Al3InGa2N6 (space group P1) / r²SCAN (remark: doubtful: it includes the strain energy of another functional's geometry) / energy of mixing from AlGaN2 and AlInN2 in the Cm structure: 13.57 meV/atom